{"formula": "InAl₂As₃", "sg": "P3m1, trigonal", "case": "neutral As vacancy (V_As) (site 3 of 6), 36-atom cell", "xc": "PBEsol", "remark": "doubtful", "total spin magnetic moment of the cell [μB]": 0.250, "largest on-site spin moment [μB]": 0.018}